Calculated properties

crystal	symmetry	system	theory	remark	result
zircon-type HfSiO4	-	Si_Hf-B_Si associate, charge 0, spin 1/2, about C1 symmetry, nucleus: Si with 4 O at 1.57 to 1.67 Å, 3.25 Å from the atom with the most spin	PBEsol on HSE06 geometries	a lower, rearranged state exists; the isotropic part lacks core polarization	isotropic ²⁹Si hyperfine coupling a 1.88 MHz; axial ²⁹Si hyperfine coupling b (A∥ = a + 2b) -0.39 MHz
Ti substituting for Mo at the (211) twin boundary in C11b MoSi2	-	one solute atom per 0.85 nm²	PBEsol	not checked against measurements	segregation energy from a substitutional site in bulk MoSi2 (negative if bound) (most stable site) -0.52 eV
pseudomorphic Al0.25Ga0.75N layer on a GaN(0001) substrate	-	Ga atom (bonded to 1 H at 1.83 Å and 4 N at 1.97 to 2.03 Å; bonded to the added H; 1.6 Å into the GaN from the interface at the N face (000-1) of GaN) at interstitial H (charge -1; 2.3 Å into the GaN from the interface at the N face (000-1) of GaN) in a stack	r²SCAN ΔSCF on HSE06 geometries	atoms' shifts narrowly missed their lab check; one small model of the interface; the alloy is an ordered stand-in	core-level Ga 2p binding-energy shift (relative to the same atom without the defect) -0.71 eV
TiSi	Pnma	Ge migration by the interstitial mechanism, axes b < c < a	r2SCAN	-	Bader charge of Ge (in the lowest state) -1.23 e; magnetic moment of Ge (in the lowest state) 0 μB; relaxation volume (in the lowest state) 19.8 Å³; shortest Ge-Si distance (in the lowest state) 2.45 Å; shortest Ge-Ti distance (in the lowest state) 2.56 Å
indium zinc oxide (amorphous, 1 In per 1 Zn)	-	Zn atom (bonded to 4 O; 3.48 Å from the defect) at an O vacancy holding one H (charge -1; as H on metal; the missing O was bonded to 1 In and 2 Zn; nearest metals Zn at 1.7 Å, In at 1.9 Å, Zn at 2.0 Å, Zn at 3.1 Å and Zn at 3.4 Å)	HSE06 on r²SCAN geometries	such values missed their lab check; a learned potential made the glass; it may ionize in a larger cell; metals trap two of the electrons, and in HSE06 such forms are almost never as stable as charge +1	quadrupole coupling C_Q of ⁶⁷Zn 34.9 MHz
reaction Si(CH3)(N(C(CH3)(NCH(CH3)2))(CH(CH3)2))* → SiN(C(CH3)(NCH(CH3)2))(CH(CH3)2)* + CH3* on Co(0001)	-	-	rev-vdW-DF2	-	C-Si distance in the transition state (breaking bond) 2.59 Å; magnitude of the transition state's imaginary frequency (rigid slab) 180 cm-1; net Bader charge on the adsorbate in the transition state 0.03 e; zero-point correction to the forward barrier -0.09 eV
low quartz (SiO2)	-	C_Si-As_Si associate, in its lowest form at each charge	r2SCAN	not checked against measurements	relaxation volume (charge +1, Fermi level at the valence band top) -18.6 Å³; relaxation volume (charge +1, Fermi level at the conduction band bottom) -3.7 Å³; slope of the formation energy with tensile biaxial strain in the (001) plane (charge +1, Fermi level at the valence band top) 93 meV/%; slope of the formation energy with tensile strain under uniaxial stress along [100] (charge +1, Fermi level at the valence band top, minimum over orientations) 23 meV/%; slope of the formation energy with tensile strain under uniaxial stress along [100] (charge +1, Fermi level at the valence band top, maximum over orientations) 71 meV/%
cubic Y2O3	Ia-3	V_Y-Si_Y associate, charge -1, spin 1/2, on the Y site with 6 O at a mean 2.28 Å and the Y site with 6 O at a mean 2.28 Å, about C1 symmetry, nucleus: Y with 6 O at 2.20 to 2.55 Å, 2.21 Å from the atom with the most spin	HSE06	this charge is never the stable one; the isotropic part lacks core polarization	isotropic ⁸⁹Y hyperfine coupling a 8.31 MHz; axial ⁸⁹Y hyperfine coupling b (A∥ = a + 2b) -0.31 MHz
the product complex of the gas-phase ligand exchange AlH(CH3)2 + SnCl4 → AlH(CH3)Cl + Sn(CH3)Cl3	-	singlet	ωB97X-D3(BJ)	-	Al-C distance (bond that the reaction breaks) 3.93 Å; Al-C Mayer bond order (bond that the reaction breaks) 0.00; Sn-Cl distance (bond that the reaction breaks) 2.96 Å; Sn-Cl Mayer bond order (bond that the reaction breaks) 0.27; Al-Cl distance (bond that the reaction forms) 2.19 Å; Al-Cl Mayer bond order (bond that the reaction forms) 0.86
alpha-Ge	-	F_i-Bi_Ge associate, at the measured lattice, charge 0, C3v symmetry	RPBE	the cell may be too small; may depend on the cell's size and k-points	bond length F-Ge (at the defect) 2.014 Å
gallium zinc oxide (amorphous, 1 Ga per 2 Zn)	-	O atom (neighbours Ga at 1.86 Å (which has 4 O), Zn at 2.02 Å (3 O), Zn at 2.03 Å (5 O), Zn at 2.15 Å (4 O); 2.67 Å from the defect) at an O vacancy (charge 0; the missing O was bonded to 1 Ga and 3 Zn; nearest metals Zn at 1.5 Å, Ga at 1.7 Å, Zn at 2.2 Å, Zn at 2.2 Å and Zn at 3.3 Å)	r2SCAN	not checked against measurements; a learned potential made the glass; with the core hole its sign may differ	initial-state O 1s binding-energy shift (relative to its element's mean in the defect-free film) -0.09 eV; initial-state O 1s binding-energy shift (relative to the same atom without the defect) 0.32 eV
bare wurtzite ZnO(10-10)	-	F atom (in F5Mo; bonded to Mo; F-Mo 1.83 Å) of reacted MoF6 (split into F5MoO (with O from the slab, on Zn) and F (on Zn)), coverage 0.75 per nm²	PBEsol ΔSCF on r²SCAN+rVV10 geometries	not checked against measurements; other products may be lower; less sure, as electrons probably drifted into a level that the hole pulls down	core-level F 1s binding-energy shift (relative to F bonded to Mo in gaseous MoF6) -2.20 eV
reaction Rh(CH2CHCH2)(CO)2* → Rh(CO)2* + CH2CHCH2* on Si-terminated MnP-type RhSi(011) (axes b < a < c) precovered with 3.8 N(CH3)2 per nm²	-	1.58 nm² cell	harmonic transition-state theory on RPBE//rev-vdW-DF2	the saddle is mainly another motion than the bond's breaking; may be too fast, as any rise to the separated fragments isn't counted	log10 of the reaction probability per collision from the gas (300 °C, if the layer doesn't block it) -18.3
gaseous Pt(OH)(hfac)	-	name: (hexafluoroacetylacetonato)(hydroxo)platinum	G0W0@ωB97X-D3(BJ)//ωB97X-D3(BJ)	not checked against measurements	binding energy of occupied level 19 (counted from the highest, with levels of like energy grouped) 18.4 eV; binding energy of occupied level 20 (counted from the highest, with levels of like energy grouped) 19.1 eV; binding energy of occupied level 21 (counted from the highest, with levels of like energy grouped) 19.4 eV; binding energy of occupied level 22 (counted from the highest, with levels of like energy grouped) 20.9 eV; binding energy of occupied level 23 (counted from the highest, with levels of like energy grouped) 21.6 eV; binding energy of occupied level 24 (counted from the highest, with levels of like energy grouped) 22.6 eV
transition state in the aqueous cleavage of the Ge-H bond of GeH3-H by water (helped by NH3)	-	3 further explicit waters, etchant at 1 mol/L, direct path with no adduct; at this point: Ge-O forms, Ge-H breaks and H transfer	B3LYP-D4/C-PCM	-	Ge-H distance (bond to the leaving group) 1.950 Å; magnitude of the imaginary frequency 1155 cm-1; Ge-O distance (forming bond) 1.975 Å; angle between the forming bond and the bond to the leaving group 178 degrees
substitutional Cl on the O site in amorphous In-Zn-O (In:Zn = 1:5)	-	Fermi level at the conduction band minimum, against ½Cl2 and ½O2	DD-PBE0	a learned potential made the glass; not checked against measurements; some sites trap no further electrons	standard deviation over sites of the formation energy (charge +1) 0.34 eV
Ru(CO)4* dissociation into Ru(CO)3* and CO* on Ru(0001) with 7.9 preadsorbed NH per nm²	-	1.02 nm² cell	harmonic transition-state theory on RPBE//rev-vdW-DF2	a ligand is bound by another atom than usual; the layer rearranges into a higher form than its reference, and a lower one may exist; may be too fast, as any rise to the separated fragments isn't counted	log10 of the forward rate constant in s⁻¹ (200 °C) 13.0; log10 of the forward rate constant in s⁻¹ (300 °C) 13.1; log10 of the forward rate constant in s⁻¹ (400 °C) 13.1
dissociation of adsorbed Nb(CH3)3Cl2 into Nb(CH3)3Cl* and Cl* on Si-terminated NbSi2(10-12) bearing 6.5 CH3 per nm²	-	1.53 nm² cell	harmonic transition-state theory on r²SCAN+rVV10//rev-vdW-DF2	the same calculation in rev-vdW-DF2 missed its lab check on clean surfaces' barriers; the barrier may be far too high, as the path may not begin at the reactant's lowest pose; the surface itself rearranges; the layer rearranges into a higher form than its reference, and a lower one may exist; may include a further rebuilding of the surface; no saddle was found on the path; may be too fast, as any rise to the separated fragments isn't counted	log10 of the reaction probability per collision from the gas (300 °C, if the layer doesn't block it) -20.5
amorphous In-Ga-Zn-O (In:Ga:Zn = 1:3:2)	-	Zn atom (bonded to 4 O; 3.73 Å from the defect) at an O vacancy holding one H (charge -1; as H on metal; the missing O was bonded to 2 Ga and 1 Zn; nearest metals Ga at 1.5 Å, Ga at 1.7 Å, Zn at 2.3 Å, Ga at 3.2 Å and Ga at 3.3 Å)	r2SCAN	not checked against measurements; a learned potential made the glass; metals trap two of the electrons, and in HSE06 such forms are almost never as stable as charge +1; without the cell's charged background, about 0.2 eV higher per unit of positive charge; with the core hole its sign may differ	initial-state Zn 1s binding-energy shift (relative to its element's mean in the defect-free film) -0.38 eV; initial-state Zn 1s binding-energy shift (relative to the same atom without the defect) 0.06 eV
Zn4SeS3	P-43m	La on Zn's site, an ordered alloy, with the pure elements as reservoirs	rev-vdW-DF2 with HSE06 band edges	not converged with the cell's size; not checked against measurements	formation energy with Fermi level in mid gap -1.33 eV; most stable charge with Fermi level in mid gap 1 e
aqueous-phase Si-O bond-breaking reaction between the H2F3⁻ anion and Si(OH)F2-OH	-	3 further explicit waters, etchant at 1 mol/L, associative path	ωB97M-V/C-PCM//B3LYP-D4	this method missed its lab check	Gibbs energy barrier at 25 °C (largest rise from the reactants or any minimum reached first) 33.9 kJ/mol; log10 of the Eyring rate per bond in s⁻¹ (25 °C, 1 mol/L of etchant) 6.9
supported Zn_5 cluster on NH2- and NH-covered β-Si3N4(10-10) (4.5 and 4.5 per nm², respectively)	-	lowest form found, unreacted with the surface	PBEsol	the same calculation in r2SCAN+rVV10 missed its lab check; may include a change of the surface itself	energy to detach one atom as an isolated adatom 0.45 eV
CaF2	Fm-3m	F_i-O_F associate, charge 0, C3v symmetry, local vibrational mode: the only one found about its light atoms, mainly a stretch of F-O	PBEsol at r²SCAN's lattice	the ground state's spin is unsure; the defect has a further local mode, which wasn't calculated	harmonic wavenumber 887 cm-1
monoclinic ZrO2	-	Ta_Zr-La_Zr associate, charge -1, spin 1/2, about C1 symmetry, nucleus: La with 7 O at 2.27 to 2.46 Å, part of the defect, 3.38 Å from the atom with the most spin	DD-PBE0 on HSE06 geometries	-	net spin on the atom (in its Voronoi cell) 0.002 electrons
gaseous ZrCpH2	-	name: (cyclopentadienyl)dihydridozirconium	binary-encounter-Bethe (BEB) theory on G0W0 levels//ωB97X-D3(BJ)	not checked against measurements	peak total electron-impact ionization cross section 18.5 Å²; electron energy at the peak of the ionization cross section 66 eV
NiSi2	Fm-3m	neutral Ni vacancy	PBEsol on r²SCAN geometries	not checked against measurements	formation energy (against bulk Ni) 2.41 eV
amorphous Ga-Zn oxide (Ga:Zn = 5:1)	-	Ga atom (bonded to 4 O; 3.97 Å from the defect) at an O vacancy (charge +2; the missing O was bonded to 2 Ga and 1 Zn; nearest metals Zn at 2.1 Å, Ga at 2.4 Å, Ga at 2.6 Å, Ga at 2.9 Å and Ga at 3.2 Å)	r2SCAN	not checked against measurements; a learned potential made the glass; without the cell's charged background, about 0.2 eV higher per unit of positive charge; with the core hole its sign may differ	initial-state Ga 1s binding-energy shift (relative to its element's mean in the defect-free film) 0.42 eV; initial-state Ga 1s binding-energy shift (relative to the same atom without the defect) 0.04 eV
substitutional Ti on Ru sites at the RuAl(110)/TiN(111) interface (N-terminated TiN)	-	substituting on the most open Ru site, one solute atom per 1.64 nm², matched at 13:21 surface cells, rotated by 11.3°, TiN strained by 1.7% and -1.2%	r2SCAN	not checked against measurements; an idealized interface, with no sites tried inside the TiN	segregation energy from a substitutional site in bulk RuAl (negative if bound) -0.60 eV
amorphous In-Ga-Zn-O (In:Ga:Zn = 3:2:1)	-	O atom (bonded to 2 In and 1 Ga; 3.75 Å from the defect) at an O vacancy (charge +2; the missing O was bonded to 3 In; nearest metals In at 2.0 Å, In at 2.3 Å, In at 2.4 Å, Ga at 3.1 Å and Ga at 3.4 Å)	LAK on r²SCAN geometries	such values missed their lab check; a learned potential made the glass	quadrupole coupling C_Q of ¹⁷O 4.69 MHz
Si2Cl6* → 2 SiCl3* on Br-precovered, Si-terminated TaSi2(10-12) (6.5 Br nm⁻²)	-	1.53 nm² cell	harmonic transition-state theory on rev-vdW-DF2	this method missed its lab check on clean surfaces' barriers; the surface itself rearranges; the layer rearranges into a higher form than its reference, and a lower one may exist; may be too fast, as any rise to the separated fragments isn't counted; further bonds break past the saddle	log10 of the forward rate constant in s⁻¹ (200 °C) -20.6; log10 of the forward rate constant in s⁻¹ (300 °C) -14.7; log10 of the forward rate constant in s⁻¹ (400 °C) -10.6; log10 of the reaction probability per collision from the gas (300 °C, if the layer doesn't block it) -28.4
4H-SiC	P63mc	Pd_Si, 4H polytype, hexagonal (h) Si site, charge +2, no free-carrier scattering, averaged over directions	PBEsol (partly with r²SCAN force constants) + T-matrix and Boltzmann transport	the same calculation in r2SCAN missed its lab check on dopants that give free carriers; the defect's scattering is probably a little low; from a small supercell, whose images affect the defect strongly	threshold defect concentration (lowering the lattice thermal conductivity at 300 K by 10%) 1e+18 cm⁻³; threshold defect concentration (lowering the lattice thermal conductivity at 300 K by 50%) 4e+19 cm⁻³
reaction 2 Ni(PF3)4(g) + 27 Al(CH3)3(g) + 57/2 H2(g) → Ni2Al3(s) + 24 Al(CH3)2F(g) + 33 CH4(g) + 8 PH3(g)	-	-	ωB97M-V with measured sublimation enthalpies and rev-vdW-DF2's formation energy of the solid	this method missed its lab check	reaction enthalpy at 298 K -42.52 eV